Simulation summary

At the DFT (PBEsol) level, Li6S2Se (No. 139) ((001) plane strained biaxially by -0.75%) shows a static dielectric constant κ of 8.